PBEsol, harmonic run on CdAs₂ (space group Pna2₁) finished: lowest Γ-point optical phonon frequency (PBEsol, negative if imaginary) = 39 cm-1, ω_max(Γ) (PBEsol, no NAC) = 259 cm-1, lowest phonon frequency at cell-doubling q-points (PBEsol, negative if imaginary) = 27 cm-1, PBEsol frequency of the most unstable phonon mode (negative, or 0 if no mode is unstable) = 0 cm-1, PBEsol highest phonon frequency ω_max = 260 cm-1, average phonon frequency (PBEsol) = 146 cm-1
PBEsol, harmonic run on Hg3Te2I2 (space group C2) finished: lowest Γ-point optical phonon frequency (PBEsol, negative if imaginary) = 19 cm-1, ω_max(Γ) (PBEsol, no NAC) = 179 cm-1, lowest phonon frequency at cell-doubling q-points (PBEsol, negative if imaginary) = 7 cm-1, PBEsol frequency of the most unstable phonon mode (negative, or 0 if no mode is unstable) = 0 cm-1, PBEsol highest phonon frequency ω_max = 181 cm-1, average phonon frequency (PBEsol) = 73 cm-1
PBEsol, harmonic run on Na₂CaPbO₄ (space group P2/c) finished: lowest Γ-point optical phonon frequency (PBEsol, negative if imaginary) = 82 cm-1, ω_max(Γ) (PBEsol, no NAC) = 478 cm-1, lowest phonon frequency at cell-doubling q-points (PBEsol, negative if imaginary) = 53 cm-1, PBEsol frequency of the most unstable phonon mode (negative, or 0 if no mode is unstable) = 0 cm-1, PBEsol highest phonon frequency ω_max = 514 cm-1, average phonon frequency (PBEsol) = 266 cm-1
PBEsol, harmonic run on RbPaSe₃ (space group R3̄m), element: Rb finished: lowest Γ-point optical phonon frequency (PBEsol, negative if imaginary) = 4 cm-1, ω_max(Γ) (PBEsol, no NAC) = 265 cm-1, lowest phonon frequency at cell-doubling q-points (PBEsol, negative if imaginary) = -13 cm-1, PBEsol frequency of the most unstable phonon mode (negative, or 0 if no mode is unstable) = -13 cm-1, PBEsol highest phonon frequency ω_max = 278 cm-1
PBEsol, harmonic run on full-Heusler Na₂TlSb finished: lowest Γ-point optical phonon frequency (PBEsol, negative if imaginary) = 30 cm-1, ω_max(Γ) (PBEsol, no NAC) = 162 cm-1, lowest phonon frequency at cell-doubling q-points (PBEsol, negative if imaginary) = -32 cm-1, PBEsol frequency of the most unstable phonon mode (negative, or 0 if no mode is unstable) = -32 cm-1, PBEsol highest phonon frequency ω_max = 183 cm-1
PBEsol, harmonic run on Li₃BeH₅ (space group Fm3̄m) finished: lowest Γ-point optical phonon frequency (PBEsol, negative if imaginary) = -92 cm-1, ω_max(Γ) (PBEsol, no NAC) = 1790 cm-1, lowest phonon frequency at cell-doubling q-points (PBEsol, negative if imaginary) = 86 cm-1, PBEsol frequency of the most unstable phonon mode (negative, or 0 if no mode is unstable) = -92 cm-1, PBEsol highest phonon frequency ω_max = 1833 cm-1
PBEsol, harmonic run on BiBO3 (space group R3m) finished: lowest Γ-point optical phonon frequency (PBEsol, negative if imaginary) = 77 cm-1, ω_max(Γ) (PBEsol, no NAC) = 1208 cm-1, lowest phonon frequency at cell-doubling q-points (PBEsol, negative if imaginary) = -123 cm-1, PBEsol frequency of the most unstable phonon mode (negative, or 0 if no mode is unstable) = -123 cm-1, PBEsol highest phonon frequency ω_max = 1339 cm-1
PBEsol, harmonic run on KSn₂I₅ (space group I4/mcm), element: K finished: lowest Γ-point optical phonon frequency (PBEsol, negative if imaginary) = 7 cm-1, ω_max(Γ) (PBEsol, no NAC) = 131 cm-1, lowest phonon frequency at cell-doubling q-points (PBEsol, negative if imaginary) = -19 cm-1, PBEsol frequency of the most unstable phonon mode (negative, or 0 if no mode is unstable) = -19 cm-1, PBEsol highest phonon frequency ω_max = 140 cm-1